Task: estimate the transition-state theory on optB88-vdW//r2SCAN+rVV10 result for tricarbonyl(cycloheptatriene)molybdenum adsorbed on a full inhibitor layer of 3-hexyne (bound by hexyne → C6H9* + ½ H2; 2.8 per nm²), less one molecule per cell, on clean TiN(100) surface (1.78 nm² cell) (remark: not checked against measurements; its electronic state is in doubt; with estimated vibrations).
Answer: Arrhenius E_des for intact molecular desorption at 250 °C 1.31 eV, log10 of the molecular desorption rate constant in s⁻¹ at 150 °C 4.5, log10 of the molecular desorption rate constant in s⁻¹ at 250 °C 7.5 and log10 of the molecular desorption rate constant in s⁻¹ at 350 °C 9.6

Task: estimate the transition-state theory on rev-vdW-DF2//r2SCAN+rVV10 result for HfCl4 adsorbed on a full inhibitor layer of butyltrihydroxysilane (bound by Si(nBu)(OH)3 + OH* → SiC4H11O3* + H2O; 4.2 per nm²) on non-crystalline HfO2 with 6.7 surface OH groups per square nanometer (1.19 nm² cell) (remark: not checked against measurements; one patch of a glass that a learned potential made; the reference layer relaxed to a lower form; with estimated vibrations).
Answer: log10 of the molecular desorption rate constant in s⁻¹ at 150 °C 12.4